Computed values

With LAK on r2SCAN geometries, we obtain for an O atom (bonded to 1 In and 2 Ga; to 3 Ga without the defect; 3.59 Å from the defect) at interstitial H (charge -1; as H on metal; nearest metals Ga at 1.5 Å, Ga at 2.4 Å, Ga at 2.8 Å, Ga at 3.1 Å and Ga at 3.3 Å) in amorphous multicomponent oxide with In, Ga and Zn cations in a mole ratio of 2:3:1 (remark: such values missed their lab check; a learned potential made the glass; usually not the lowest form at this charge; includes a lasting rearrangement of the glass) a quadrupole coupling C_Q of ¹⁷O of 5.76 MHz.
With HSE06, we obtain for the silicon–silicon complex (Si_Hf–Si_Hf) in monoclinic hafnia (charge +1, spin 1/2, about C1 symmetry, nucleus: O with 3 Hf at 2.02 to 2.17 Å, 4.8 Å from the atom with the most spin) an isotropic ¹⁷O hyperfine coupling a of -4.11 MHz, an axial ¹⁷O hyperfine coupling b (A∥ = a + 2b) of -3.54 MHz, a net spin on the atom (in its Voronoi cell) of 0.020 electrons, a net s spin on the atom (in its PAW sphere) of 0.001 electrons and a net p spin on the atom (in its PAW sphere) of 0.017 electrons.
With rev-vdW-DF2, we obtain for an adlayer of EtCp on Al-terminated NiAl(100) (1.49 nm² cell) a work function (4.7 per nm²) of 3.68 eV and a mean Bader charge per adsorbate (4.7 per nm²) of -1.30 e.
Calculations on the isolated Fe adatom on Ir(111) at an A step (square microfacet) with transition-state theory on RPBE with r2SCAN+rVV10's prefactor (remark: the same calculation in r2SCAN+rVV10 missed its lab check on barriers) yield a rate per path of hopping on the terrace (25 °C) of 2.8e+08 s⁻¹, a rate per path of hopping on the terrace (100 °C) of 1.8e+09 s⁻¹, a rate per path of hopping on the terrace (250 °C) of 1.5e+10 s⁻¹ and a rate per path of hopping on the terrace (400 °C) of 5e+10 s⁻¹.
With ωB97M-V/SMD//B3LYP-D4, we obtain for IM3 in the aqueous-phase attack of H3PO4 on the Si-O bond of Si(OSiH3)2(OCH3)-OSiH3 (SiO2 cluster model) (3 further explicit waters, etchant at 1 mol/L, associative path; at this point: adduct) a Si-O Wiberg bond order (bond to the leaving group) of 0.33, an intrinsic atomic orbital charge on the central Si of 1.87 e and an intrinsic atomic orbital charge on the leaving O of -0.83 e.
Calculations on the reaction SiHCl3* → SiCl3* + H* on Si-terminated ZrSi2(021) (axes c < a < b) with RPBE//rev-vdW-DF2 yield an energy of the transition state relative to the gas-phase reactant of 0.68 eV.
Calculations on the magnesium–zinc complex (Mg_In–Zn_In) in bixbyite indium(III) oxide (Ia-3, #206) (in its lowest form at each charge) with HSE06 (remark: the pair may not be bound; not checked against measurements) yield a relaxation volume (charge -2, Fermi level at the valence band top) of -5.7 Å³, a relaxation volume (charge -2, Fermi level at the conduction band bottom) of -17.6 Å³, a slope of the formation energy with tensile biaxial strain in the (001) plane (charge -2, Fermi level at the valence band top, minimum over orientations) of 60 meV/%, a slope of the formation energy with tensile biaxial strain in the (001) plane (charge -2, Fermi level at the valence band top, maximum over orientations) of 65 meV/%, a slope of the formation energy with tensile strain under uniaxial stress along [110] (charge -2, Fermi level at the valence band top, minimum over orientations) of 16 meV/% and a slope of the formation energy with tensile strain under uniaxial stress along [110] (charge -2, Fermi level at the valence band top, maximum over orientations) of 27 meV/%.
With LDA, we obtain for rock salt-type AlN:Mg,Zr (25% Mg, 25% Zr, relative to all cations) (stress-free, one quasi-random Al24Mg12Zr12N48 cell) (remark: the same calculation in r2SCAN+rVV10 missed its lab check) an energy relative to the wurtzite phase of -161.5 meV per formula unit.
With r2SCAN+rVV10, we obtain for ferroelectric t-PbTiO3(001) (P4mm) between (001)-oriented chromium plates with no voltage across them (16 cation planes thick, ending in TiO2 below and PbO above, bcc Cr strained to fit the film, abrupt single-domain model) (remark: not checked against measurements; an energy is sensitive to spin) an energy difference between the polarities (polarized up minus down) of 0.84 J/m².
Calculations on an H atom (neighbours Zn at 1.66 Å (which has 3 O), In at 2.12 Å (4 O); nearest O at 2.50 and 2.57 Å) at an O vacancy holding one H (charge -1; as H on metal; the missing O was bonded to 2 In and 2 Zn; nearest metals In at 1.7 Å, Zn at 1.9 Å, In at 2.1 Å, Zn at 2.4 Å and Ga at 3.4 Å) in a-InGaZnO4 model prepared by cooling at 3 K/ps with HSE06 on r2SCAN geometries (remark: such values missed their lab check, which had only other elements; a learned potential made the glass; it may ionize in a larger cell; metals trap two of the electrons, and in HSE06 such forms are almost never as stable as charge +1) yield a quadrupole coupling C_Q of ²H of 0.059 MHz and a field-gradient asymmetry η of 0.11.
Calculations on an O atom (bonded to 1 In and 2 Ga; 3.74 Å from the defect) at interstitial H (charge +1; as a hydroxyl; nearest metals Ga at 2.4 Å, Ga at 2.5 Å, Ga at 2.6 Å, In at 2.8 Å and Ga at 2.8 Å) in amorphous indium gallium oxide with an atomic In:Ga ratio of 1:5 with HSE06 on r2SCAN geometries (remark: such values missed their lab check; a learned potential made the glass) yield a quadrupole coupling C_Q of ¹⁷O of 5.29 MHz.
Calculations on the transition state of the gas-phase silylation RuF5 + SiHCl3 → Ru(SiCl3)F4 + HF (quartet path) with ωB97X-D3(BJ) yield a Ru-F distance (breaking bond) of 1.99 Å, a Ru-F Mayer bond order (breaking bond) of 0.54, a H-Si distance (breaking bond) of 1.80 Å, a H-Si Mayer bond order (breaking bond) of 0.30, a Ru-Si distance (forming bond) of 2.72 Å and a Ru-Si Mayer bond order (forming bond) of 0.54.
With HSE06 on r2SCAN geometries, we obtain for a Ga atom (with a share of the trapped electrons; neighbours O at 1.89, 1.93 and 1.96 Å; nearest metal In at 2.77 Å; 1.69 Å from the defect) at an O vacancy with one H 3.2 Å away (charge -1; as H on metal; the missing O was bonded to 3 In and 1 Ga; the metals nearest to the vacant site are Ga at 1.7 Å, In at 1.8 Å, In at 2.5 Å, Ga at 3.6 Å and Ga at 3.7 Å) in amorphous indium gallium oxide with an atomic In:Ga ratio of 1:1 (remark: such values missed their lab check; a learned potential made the glass; metals trap two of the electrons, and in HSE06 such forms are almost never as stable as charge +1) a quadrupole coupling C_Q of ⁷¹Ga of -27.6 MHz and a field-gradient asymmetry η of 0.11.
Calculations on the ligand transfer F* + CCl4 → Cl* + CFCl3, which hands Cl to a top Zn atom (originally bonded to 5 F) on ZnF2(110) (1.65 nm² cell) with r2SCAN+rVV10 (remark: this method missed its lab check on barriers; the saddle may be that of another motion) yield an activation barrier (from the adsorbed state) of 1.01 eV, a transition-state energy (relative to the separated reactants) of 0.20 eV, a reverse barrier (from the adsorbed products) of 1.51 eV and an overall barrier (largest rise from any state to a later one, desorption included) of 1.01 eV.
With HSE06, we obtain for a nitrogen dopant on a sulfur site (N_S) in zincblende zinc sulphide (net spin 1 μB at charge 0 and 0 μB at charge -1) (remark: one vibration describes it poorly; from an extrapolated curve; such values missed their lab check) a Huang Rhys factor (charge 0, from the geometry of charge -1) of 38.
Calculations on vanadium diffusion by exchange with a vacancy in NbC (niobium monocarbide) (Fm-3m, #225) (on Nb's site, paired with a vacancy of Nb) with r²SCAN (remark: not checked against measurements) yield a solute-vacancy binding energy (positive if they attract) of 0.06 eV.
Calculations on an O vacancy near the o-HfO2(100)/a-Al2O3 interface (0.1 Å into the amorphous Al2O3 from interface 2, at a site bonded to 2 Al + 2 Hf) with HSE06 (remark: one site in one model; the glass itself may hold the carrier; this method missed its lab check) yield a vertical level above valence band of orthorhombic HfO2 (charge 0 to -1) of 6.08 eV, a relaxation energy after the vertical transition (charge 0 to -1) of 0.72 eV, a vertical level above valence band of orthorhombic HfO2 (charge -1 to 0) of 4.25 eV, a relaxation energy after the vertical transition (charge -1 to 0) of 1.11 eV and a mass-weighted displacement ΔQ between the charge states (0/-1) of 2.8 amu^½ Å.
With rev-vdW-DF2, we obtain for the band of the in-plane vibration of H bonded to three Ru (the higher in wavenumber of 2 such; one mode per cell) at the reacting site before the step C5H5* + H* → CpH (earlier: CpH dissociates at a bond to H) on bare Ru(0001) (1.0 nm² cell) (remark: such values missed their lab check in r2SCAN+rVV10) a harmonic wavenumber of 875 cm-1.
Calculations on a bilayer of GaSe-type Ga2SSe (S-Ga-Ga-Se from the bottom) on GaS in AbbA CbbC stacking (sites lettered from the bottom, anions in capitals, strained to a common lattice) with HSE06-D3(BJ) on r2SCAN+rVV10 geometries (remark: not checked against measurements; sensitive to the layer spacing, which this method didn't relax) yield an energy relative to AbbA BaaB stacking of -2.05 meV per unit cell.
With optB88-vdW//rev-vdW-DF2, we obtain for the decomposition of chemisorbed or physisorbed Hf(NH)Cl2 to surface-bound Hf(NH)Cl and Cl on Hf/N-terminated HfN(100) (remark: this method puts whole depositions too far uphill) a reaction energy (each species adsorbed separately) of -0.09 eV.
With rev-vdW-DF2, we obtain for an adsorbed H monomer on ML 1T-PtS2 (remark: not checked against measurements) an adsorption energy from the free atom (negative if bound) of -1.564 eV.
With LAK on r2SCAN geometries, we obtain for an O atom (bonded to 2 In and 2 Zn; 2.71 Å from the defect) at an O vacancy holding two H (charge 0; as two H on metals; the missing O was bonded to 3 In and 1 Zn; nearest metals In at 2.0 Å, In at 2.1 Å, In at 2.4 Å, Zn at 2.7 Å and In at 3.3 Å) in amorphous indium zinc oxide with an atomic In:Zn ratio of 2:1 (remark: such values missed their lab check; a learned potential made the glass) a quadrupole coupling C_Q of ¹⁷O of -1.96 MHz.
Calculations on the protonolysis reaction Sc(OH)Br2(g) + H2O(g) → Sc(OH)2Br(g) + HBr(g) with ωB97X-D3(BJ) yield a Sc-Br distance (reacting bond in the first reactant) of 2.44 Å, a Sc-Br Mayer bond order (reacting bond in the first reactant) of 1.02, a Hirshfeld charge on the Sc in the first reactant of 0.69 e, a H-O distance (reacting bond in the second reactant) of 0.96 Å and a H-O Mayer bond order (reacting bond in the second reactant) of 1.00.
With rev-vdW-DF2, we obtain for EtSH adsorbed on bare tetragonal W2N(001), of the β-Mo2N type (coverage 0.68 per nm², reacted: split into C2H5S (on W) and H (on W), 1 S-H bond opened) (remark: the same calculation in r2SCAN+rVV10 missed its lab check; the surface is metastable, as it has a lower form; other products may be lower) a reactive adsorption energy from the gas (negative if exothermic) of -2.89 eV.
With ωB97M-V/SMD//B3LYP-D4, we obtain for the third intermediate of the wet etch of V2O5 by aqueous HF2⁻, for cleavage of the V-O bond of the cluster VO(OH)2-OVO(OH)2 (3 further explicit waters, etchant at 1 mol/L, a path on which the metal first binds the new group; at this point: with the bond whole and a new group other than water on the metal) a V-O Wiberg bond order (bond to the leaving group) of 0.22, an intrinsic atomic orbital charge on the central V of 1.51 e and an intrinsic atomic orbital charge on the leaving O of -0.76 e.
With HSE06, we obtain for the carbon–carbon complex (C_P–C_P) in InP (indium(III) phosphide) (charge +1, spin 1/2, about Cs symmetry, nucleus: P with 4 In at 2.55 to 2.57 Å, 2.55 Å from the atom with the most spin, mean of 2 alike) (remark: this charge is never the stable one; the isotropic part lacks core polarization) a principal ³¹P hyperfine value (smallest in size) of 63.2 MHz, a principal ³¹P hyperfine value (middle in size) of 64.7 MHz and a principal ³¹P hyperfine value (largest in size) of 104 MHz.
Calculations on N on Se's site in zinc-blende ZnSe (F-43m) (charge -1, Td symmetry) with r²SCAN yield a mean distance from N to 4 Zn neighbours (for the defect's N, 64-site cell, one k-point) of 1.968 Å and a net spin moment of 0 μB.
Calculations on phosphorus in an interstitial position (P_i) in ZrN (zirconium mononitride) (Fm-3m, #225) (most stable site, P takes a site of N and pushes that atom out, P next to 1 N, host N displaced off the lattice sites, P taken from PH3 with release of H2) with RPBE on rescaled r2SCAN geometries (remark: not checked against measurements) yield a solution energy (without zero-point energy) of 5.66 eV and a solution energy (with zero-point energy from r2SCAN) of 5.51 eV.
Calculations on InN (space group P6_3mc) doped with 8.9×10²⁰ cm⁻³ of C replacing 2.78% of the In atoms (periodic array of neutral dopants, at the undoped r2SCAN lattice, site symmetry m, no spin-orbit coupling) with LAK on r2SCAN geometries (remark: not checked against measurements) yield a band velocity relative to the undoped band's (corrected for the array's band folding, at the Fermi surface) of 0.87, a spectral weight kept by the unfolded band (at the Fermi surface) of 77 %, a share of the band on C (at the Fermi surface) of 2.4 % and a share of the band on the replaced atom before doping (at the Fermi surface) of 1.1 %.
Calculations on potassium in an interstitial position (K_i) in B4C (boron carbide) (Cm, #8) with HSE06 (remark: this charge state isn't settled) yield a distance from the K atom to its nearest neighbour, C (charge +1) of 2.21 Å, a distance from the K atom to its nearest neighbour, C (charge -1) of 2.24 Å and a distance from the K atom to its nearest neighbour, C (charge -2) of 2.23 Å.
Calculations on intact adsorbed MoCl5 on clean (111) surface of aluminum (coverage 0.91 per nm²) with r2SCAN on r2SCAN+rVV10 geometries (remark: may be in another magnetic state) yield a work function with the adsorbate of 5.41 eV.
With r2SCAN on HSE06 geometries, we obtain for an iron dopant on a silicon site (Fe_Si) in zincblende Si0.5Ge0.5 (an ordered alloy, charge -1, spin 5/2, about Td symmetry, nucleus: Si with 4 Ge at 2.39 to 2.40 Å, 7.85 Å from the atom with the most spin, mean of 12 alike) (remark: the ground state is unsure) a net spin on the atom (in its Voronoi cell) of 0.010 electrons.